Crystal; Case; Method; Remark; s-like net spin within the atom's PAW radius [electrons]; Spin-up minus spin-down p occupancy of the atom's PAW sphere [electrons]; nd↑ − nd↓ in the atom's PAW sphere [electrons]
amorphous InGaZnO4 (cooled at 3 K/ps); "In atom (neighbours O at 2.07, 2.07, 2.11, 2.22 and 2.27 Å; nearest metal Zn at 3.18 Å; 3.2 Å from the defect) at interstitial H (charge 0; as H on metal; nearest metals Zn at 1.7 Å, Zn at 1.7 Å, Ga at 2.8 Å, In at 3.1 Å and In at 3.2 Å)"; HSE06 on r2SCAN geometries; "a learned potential made the glass; the structure isn't a minimum in HSE06; this form is never the stable one in HSE06"; -0.002; -0.002; 0.001